infinite-layer SrFeO<sub>2</sub> (space group P4/mmm); GW (G0W0@r2SCAN); calculated energy band gap: 1.0 eV
NaAsF<sub>6</sub> (space group Fm-3m); r2SCAN shifted to the HSE06 gap; static refractive index n(0): 1.32; high-frequency relative permittivity: 1.73; refractive index at 589 nm: 1.32; Abbe number V<sub>d</sub>: 100; photon energy at which the direct absorption coefficient reaches 1 μm⁻¹: 8.96 eV; calculated absorption onset relative to the band gap: 0.84 eV
Ba<sub>4</sub>PtZn<sub>3</sub> (space group Pmm2); DFT-r2SCAN; unscreened free-carrier plasma energy ħω_p: 2.71 eV; lowest unscreened intraband plasma energy over electric-field directions: 1.50 eV; lowest plasmon energy: 6.98 eV; plasmonic figure of merit −ε′/ε″ at 633 nm: 0.59; fraction of incident sunlight absorbed by an opaque specimen: 43 %; luminous transmittance of a 10 nm thick film: 45 %
Y<sub>2</sub>Pt<sub>9</sub>Sn (space group P4/mmm); DFT-r2SCAN; mean Bader effective charge Q<sub>B</sub> of Y: 1.80 e; mean Bader effective charge Q<sub>B</sub> of Pt: -0.54 e; mean Bader effective charge Q<sub>B</sub> of Sn: 1.24 e
CaCrF<sub>6</sub> (space group R-3); r2SCAN+U; formation energy relative to the convex hull: 0.0 meV per atom; mass per unit volume: 2.99 g/cm^3
La<sub>3</sub>Rh<sub>9</sub>Sn<sub>3</sub>Si<sub>2</sub> (space group P-62m); DFT-r2SCAN; ratio of absorption cross-section to particle volume for a small sphere suspended in water at wavelengths of 400 to 700 nm: 15 μm²/μm³; ratio of absorption cross-section to particle volume for a small sphere suspended in water at wavelengths of 700 to 1350 nm: 4.8 μm²/μm³
half-Heusler MnPtSn (space group F-43m); DFT-r2SCAN; average volume of manganese atoms by Bader partitioning: 13.3 Å³; average volume of platinum atoms by Bader partitioning: 25.5 Å³; average volume of tin atoms by Bader partitioning: 21.0 Å³
BaZnAs<sub>2</sub> (space group I4/mmm); r2SCAN+rVV10; modulus of rigidity: 36.5 GPa; modulus of elasticity: 89.9 GPa; lateral contraction ratio ν: 0.23; mass per unit volume: 5.96 g/cm^3; bulk modulus B: 55.6 GPa; universal anisotropy: 0.12
NiRu<sub>4</sub>Ga<sub>5</sub> (space group P4/mmm); DFT-r2SCAN; interband ε<sub>2</sub> at 3 eV: 10; interband ε<sub>2</sub> at 5 eV: 6.5
C<sub>32</sub>H<sub>28</sub>Cl<sub>2</sub>CuN<sub>4</sub> (space group P-1); r2SCAN+rVV10; m*<sub>DOS</sub> (electrons): 11 m0; effective density of states at the conduction band edge at 300 K: 9.3e+20 cm^-3; E(next same-spin CB) − E(lowest CB): 1.66 eV; separation between E<sub>c</sub>↑ and E<sub>c</sub>↓: 1.66 eV; hole density-of-states effective mass: 9.6 m0; VB effective density of states at 300 K: 7.5e+20 cm^-3
TlUO<sub>2</sub>(HSeO<sub>3</sub>)(SeO<sub>3</sub>) (space group P2<sub>1</sub>/c); DFT-r2SCAN; calculated minimum direct band gap: 2.42 eV; calculated E<sub>g</sub>^SOC: 2.17 eV
Sc4NiPt2Ag (space group R-3m); DFT-r2SCAN; L* value: 68; a* value: 6; b* (CIELAB color): 16; CIELAB chroma: 17